crystal & space group & case & method & remark & result \\
\hline
ordered Si$_{0.5}$Ge$_{0.125}$Sn$_{0.375}$ & P3m1 & - & r2SCAN meta-GGA & - & lattice parameter a 4.166 Å; c 13.67 Å; D$_{calc}$ 4.374 g/cm3; average nearest-neighbour interatomic distance 2.506 Å; smallest first-neighbour distance of germanium 2.513 Å; maximum distance from Ge to its first-shell neighbors 2.671 Å \\
Sc$_4$ZrFe$_5$ & P4/mmm & at 2 GPa & r2SCAN meta-GGA & doubtful: the cell's symmetry or starting geometry may have kept it from a lower structure & lattice parameter a 3.133 Å; c 16.82 Å; D$_{calc}$ 5.535 g/cm3; average nearest-neighbour interatomic distance 2.772 Å; smallest first-neighbour distance of scandium 2.777 Å; maximum distance from Sc to its first-shell neighbors 2.808 Å \\